DFT results

Crystal	Symmetry	Case	Functional	Remark	Result
manganese substituting for nickel at the Σ7 (321)[-111] symmetric tilt grain boundary in CsCl-type NiAl	-	one solute atom per 0.92 nm²	r2SCAN meta-GGA	not checked against measurements	Rice-Wang change in work of separation per solute atom, solute left in its as-cleaved position (negative if embrittling) 0.15 eV; ΔW_sep (solute at its as-cleaved surface site) 0.03 J/m²; solute segregation energy to the free surface of NiAl, substitutional bulk reference, no migration to another surface site after cleavage (negative favours segregation) -0.41 eV
surface reaction cyclo[C(CH₃)CH₂CH₂CH₂CH₂]* -> cyclo[C(CH₃)CH₂CH₂CH₂CH]* + H* on the (110) face of D0₂₃ ZrAl₃, Al-terminated	-	-	rev-vdW-DF2	this method missed its lab check	activation energy from the adsorbed reactant 1.06 eV
antipolar orthorhombic Pbca Hf₀.₇₅Zr₀.₂₅O₂ with a gallium cation fraction of 12.5% and a compensating oxygen-vacancy concentration of 3.12% of O sites	-	stress-free, one quasi-random Hf21Zr7Ga4O62 cell	HSE06 on r2SCAN+rVV10 geometries	not checked against measurements	E − E_Pca2_1 28.2 meV per formula unit
the reaction Al(CH3)2Cl* → Al(CH3)Cl* + CH3* on Al-terminated RuAl(100) precovered with 3.1 (Cp) per nm²	-	1.61 nm² cell	harmonic transition-state theory on RPBE//rev-vdW-DF2	the saddle has no imaginary mode on a rigid slab; any barrier to entering the layer is left out; may be too fast, as any rise to the separated fragments isn't counted	log10 of the probability of reaction per impinging gas molecule at 300 °C, provided the layer does not block it -19.9
protolytic elimination of HBr from W(OH)₂Br₃ + H₂O to form W(OH)₃Br₂ in the gas phase	-	-	ωB97M-V//ωB97X-D3(BJ)	this method missed its lab check on transition metals' reaction enthalpies; strong spin-orbit coupling is left out	ΔH of reaction at 298 K 7.0 kJ/mol; reaction Gibbs energy Δ_rG at 100 °C and 1 bar 8.2 kJ/mol; reaction Gibbs energy Δ_rG at 200 °C and 1 bar 8.1 kJ/mol; reaction Gibbs energy Δ_rG at 300 °C and 1 bar 7.9 kJ/mol; reaction Gibbs energy Δ_rG at 400 °C and 1 bar 7.6 kJ/mol
ZrSiO4	I41/amd	Y on Zr's site next to a vacancy of O, charge +1, atom: Y with 7 O at 2.15 to 2.38 Å, part of the defect	r2SCAN meta-GGA	-	net Bader charge on Y in the ground state 2.28 e
Si0.5Ge0.5(100)-(2×1), with one Cl on each dimer atom	-	O atom (in Cl2MoO2; bonded to Mo) of reacted MoO2Cl2 (turned into Cl3MoO2 (with Cl from the slab, on Si)), coverage 0.82 per nm²	PBEsol ΔSCF on r2SCAN+rVV10 geometries	its lab check passed, but had no case like this; one random arrangement of the alloy; other products may be lower; less sure, as electrons probably drifted into a level that the hole pulls down	O 1s BE (vs. E_vac of the adsorbate-free surface, one-point calibration to experiment) 536.81 eV
layered hexagonal (held flat) AlN with Mg on 16.7% of the cation sites and Zr on 16.7% of the cation sites	-	clamped to the wurtzite phase's (0001) plane at -2% biaxial strain, one quasi-random Al32Mg8Zr8N48 cell	r2SCAN+rVV10	-	effective coordination number of Al 3.3; average bond length of Al 1.804 Å; effective coordination number of Mg 3.5; average bond length of Mg 1.946 Å; effective coordination number of Zr 4.0; average bond length of Zr 2.015 Å
(111) face of bare aluminum	-	ordered monolayer of the phosphonic acid C6H7O3P (R-PO(OH)2 → RPO3* + H2, R = phenyl)	BEEF-vdW on rev-vdW-DF2 geometries	this kind of calculation missed its lab check; at one density or more, the molecules pull a cation off the surface, and may etch it	most stable coverage by energy per molecule (among 3.63, 4.15 and 4.84) 4.84 molecules/nm²
non-crystalline In–Ga–Zn oxide with [In]:[Ga]:[Zn] = 1:3:6	-	Ga atom (bonded to 4 O; 3.49 Å from the defect) at an O vacancy (charge +2; the missing O was bonded to 1 Ga and 3 Zn; nearest metals Zn at 2.3 Å, Zn at 2.5 Å, Zn at 2.6 Å, Ga at 2.8 Å and Zn at 3.2 Å)	r2SCAN meta-GGA	such values missed their lab check; a learned potential made the glass; includes a lasting rearrangement of the glass	⁷¹Ga C_Q 19.9 MHz; asymmetry η_Q of the quadrupole coupling tensor 0.28
cubic Cu (copper)	Fm-3m, no. 225	brittle cleavage along a (111) sheet of Sn solutes occupying Cu lattice sites, 2.01 Sn per nm² or 1 per 9 primitive cells of the plane, neutral cell, cut between atomic planes 2.06 Å apart	r2SCAN+rVV10 on r2SCAN geometries	not checked against measurements	energy per unit cross-sectional area to cleave into two relaxed surfaces 3.22 J/m²
amorphous Zr3Al	-	melt-quenched	r2SCAN on PBEsol geometries	a learned potential made the glass	density of states at the Fermi level 0.93 states/(eV atom); energy above the Pm-3m crystal 0.174 eV/atom